* thermal ALD of Mo on Mo(110) from MoHCp(CO)3, then CH3CH2OH, doses: 10 Pa for 2 s then 100 Pa for 10 s, with 5 s purges: a mean-field microkinetic model on optB88-vdW//rev-vdW-DF2 (worse than guessing on published processes) (remark: this model missed its lab check; the model has no sink for the precursor's carbon, so any that stays limits growth; no growth of Mo, with solid C favoured; that may be false, as this functional puts deposition too far uphill) net Mo GPC at 100 °C 0.00 atoms/nm², net Mo GPC at 200 °C 0.00 atoms/nm², net Mo GPC at 300 °C 0.00 atoms/nm², net Mo GPC at 400 °C 0.00 atoms/nm²